Computed values

Crystal & Symmetry & Method & Result \\
\hline
PbMg4Se2Te3 & I-4m2 & PBEsol & calculated minimum direct band gap 1.687 eV \\
Ti2TaNbCo4Al4 & Cm, no. 8 & SevenNet-l3i5 (machine-learned potential) & mean atomic volume 14.0 Å^3/atom \\